DFT results

compound & case & method & remark & energy referenced to the polar configuration [meV per 8-atom cell] \\
\hline
sheet of NbOI$_2$-type TaOClI, Cl side up and I side down & in a form with no polar shift, on its own relaxed lattice & DFT (LDA) & not checked against measurements; it has no polar well & 0.0 \\
single NbOBr$_2$ sheet adopting the NbOI$_2$ crystal structure & at +2% strain along the halogen-bridged axis with the other axis held, in a form with the cell's two metals shifted opposite ways, on the polar form's lattice & r2SCAN+rVV10 & not checked against measurements & 5.93 \\
single TaOF$_2$ sheet adopting the NbOI$_2$ crystal structure & in a form with no polar shift, on its own relaxed lattice & DFT-PBEsol & not checked against measurements; it has no polar well & 0.0 \\
single TiOI$_2$ sheet adopting the NbOI$_2$ crystal structure & in a form with no polar shift, on its own relaxed lattice & DFT-r2SCAN & not checked against measurements & 105.34 \\
single HfOCl$_2$ sheet adopting the NbOI$_2$ crystal structure & in a form with no polar shift, on its own relaxed lattice & DFT (LDA) & not checked against measurements; it has no polar well & 0.0 \\
ordered monolayer of NbOI$_2$-type NbOFCl with alternating Cl and F bridges whose metals pair up across Cl & in a form with no polar shift, on its own relaxed lattice & DFT (LDA) & not checked against measurements; it has no polar well & 0.08 \\
single TiOF$_2$ sheet adopting the NbOI$_2$ crystal structure & in a form with no polar shift, on the polar form's lattice & DFT-PBEsol & not checked against measurements; the polar form is unstable & 208.44 \\